Computed values

1. IrSi (space group No. 62), Cu_i migration, lattice parameters b < a < c: DFT (r2SCAN) Bader charge of Cu (in the lowest state) -0.25 e, magnetic moment of Cu (in the lowest state) 0 μB, relaxation volume (in the lowest state) 11.5 Å³, shortest Cu-Si distance (in the lowest state) 2.20 Å, shortest Cu-Ir distance (in the lowest state) 2.52 Å
2. uncovered (110) face of copper, surface Cu atom (bonded to 7 Cu, and to Cl of the adsorbate; 0.1 Å above the adsorbate-free surface's top heavy atom; one of 2 alike) beside the adsorbed product of the step MoO2Cl2 → MoO2Cl* + Cl*, at a coverage of 0.93/nm²: r2SCAN on r2SCAN+rVV10 geometries (remark: not fully relaxed in its magnetic state; the product may have lower forms) Bader charge of Cu (ground state) 0.21 e, Bader charge of Cu (with the core hole, counting its charge) 0.69 e
3. AlIr (space group No. 221), copper diffusion by exchange with a vacancy, Al-site substitutional–vacancy pair, vacancy also on the Al site: DFT (r2SCAN) Bader charge of Cu (at the transition state) 0.29 e, magnetic moment of Cu (at the transition state) 0 μB, relaxation volume (at the transition state) -1.0 Å³, shortest Cu-Ir distance (at the transition state) 2.60 Å, shortest Cu-Al distance (at the transition state) 2.93 Å
4. bare Cu2O(111), surface Cu atom (bonded to O; 1.0 Å below the adsorbate-free surface's top heavy atom; one of 3 alike) beside reacted SiH2(NHtBu)2 (split into C8H21N2Si (on Cu and O) and OH (with O from the slab, with no bond to the surface)), coverage 0.81 per nm²: r2SCAN on r2SCAN+rVV10 geometries (remark: another termination may be more stable; the surface is metastable, as it has a lower form; includes a rearrangement of the slab; other products may be lower) Bader charge of Cu (ground state) 0.20 e, Bader charge of Cu (with the core hole, counting its charge) 0.70 e, range of the initial-state Cu 2p3/2 shifts over the like atoms (highest less lowest) 0.12 eV
5. Pd2Si (space group P-62m), interstitial Cu: DFT (r2SCAN) Bader charge of Cu 0.04 e, magnetic moment of Cu 0 μB, relaxation volume 13.4 Å³, shortest Cu-Si distance 2.39 Å, shortest Cu-Pd distance 2.48 Å